| formula | space group | system | method | remark | effective mass of electrons [m₀] | experiment |
|---|---|---|---|---|---|---|
| Zn3Ca2S3Te2 | R3m, #160 | - | r2SCAN | - | 0.25 | - |
| Si2HCl5 | P2_1/c, #14 | under 0.5 GPa | vdW-DF2 | - | 2.47 | - |
| FeN3O3Br | P6_3mc, #186 | under 2 GPa | HSE06+D3 | doubtful | 4.84 | - |
| Ga4Al4P5As3 | Pmm2 | - | PBEsol | doubtful | 0.25 | - |
| CaSr2BaS4 | Cmmm, #65 | (001) biaxial strain, ε = -1% | HSE06 | doubtful | 0.42 | - |
| Mg2C3 | Pnnm | +2% biaxial strain in the (001) plane | rSCAN | - | 0.47 | - |
| Mg3Sb2O8 | Cmce, #64 | - | MS-PBEl | - | 0.34 | - |
| C26H10F4S4 | P21/c | at 1 GPa | HSE06+D3(BJ) | - | 8.98 | - |
| La4SiGeBr4 | P2/m, #10 | [100], [010] shear strain component = +2.4% | r2SCAN+D3(BJ) | doubtful | 0.41 | - |
| Pb4H8N2S2 | C2/c, #15 | - | r2SCAN+rVV10 | doubtful | 0.52 | - |
| PtS2 | P6_3mc, #186 | lattice fixed to that of PbS2 | HSE06 | - | 0.41 | - |
| Pb3STe2 | Immm, #71 | (010) biaxial strain, ε = +3% | PBEsol | doubtful | 0.14 | - |
| bcc Ar | Im-3m, #229 | - | GLLB-SC | - | 0.66 | Ar (solid, Fm-3m): electron mass = 0.45 m_e (from Wannier series of methyl iodide impurity, impurity absorption spectra) |
| TaZrScO6 | P-31c, #163 | - | r2SCAN | - | 1.36 | - |
| chalcopyrite CdSiAs2 | I-42d, #122 | - | r2SCAN | - | 0.08 | - |
| La2GeBr2 | P-3m1 | - | rev-vdW-DF2 | - | 0.31 | - |
| PbNiLuLi | F-43m, #216 | - | HSE06 | - | 0.46 | - |
| Al3InP4 | Amm2, #38 | - | PBEsol | - | 0.33 | - |
| Zn3Be2S5 | R3m, #160 | under 2.5 GPa | HSE06 | - | 0.40 | - |
| VAg2PO6 | C2/m, #12 | - | GLLB-SC | doubtful | 4.56 | - |
| PbSbAsO6 | P312, #149 | - | LDA | - | 0.38 | - |
| AlAgSiTe4 | I-4, #82 | - | WC | - | 0.48 | - |
| Ga2Li2S3Te | C2, #5 | - | HSE06 | - | 0.34 | - |
| TiZrCa2O6 | P4/mmm, #123 | - | AM05+U | doubtful | 0.72 | - |
| YTaO4 | P-4m2 | - | r2SCAN | doubtful | 0.74 | - |
| Cd2SrK2Te4 | C2/m, #12 | - | LDA | - | 0.17 | - |
| GaCd2AgS4 | I-42m, #121 | - | HSE06 | - | 0.18 | - |
| C5H8Te3 | C2/c | - | r2SCAN+D4 | - | 0.99 | - |
| Zn3SSe2 | P3m1, #156 | - | PBEsol | - | 0.12 | - |
| Ga2Zn3CdAg2S8 | P1, #1 | under 2 GPa | PBEsol | - | 0.16 | - |
| Cd2Be2SeTe3 | P3m1 | - | PBEsol | - | 0.14 | - |
| KAgO2 | Pmmm | -1% biaxial strain in the (001) plane | AM05 | - | 0.72 | - |